crystal & symmetry & case & method & formation energy [eV] \\
\hline
Co2CuAl2 & R-3m, rhombohedral & V(Al)× defect, 35-site supercell, all Δμ = 0 relative to the elemental phases & PBEsol & 1.15 \\